Computed values

HSE06 hybrid DFT predicts that Ta on Si's site in 4H-SiC in P63mc (4H polytype, charge 0, spin 1/2, on the quasi-cubic site of Si, about C1 symmetry, nucleus: Si with 4 C at 1.85 to 1.89 Å, 3.15 Å from the atom with the most spin, mean of 2 alike) (remark: not fully relaxed; the isotropic part lacks core polarization) has an isotropic part of the ²⁹Si hyperfine tensor of -53.4 MHz and an anisotropic ²⁹Si hyperfine constant b (A∥ = a + 2b) of -2.64 MHz.